DFT (r2SCAN) gives TiNbRh₅Cu₂Al₅ in P4mm (remark: doubtful: it includes the strain energy of another functional's geometry) an energy of mixing from Ti2Rh5Cu2Al5 and Nb2Rh5Cu2Al5 in the P4mm structure of 6.117 meV/atom.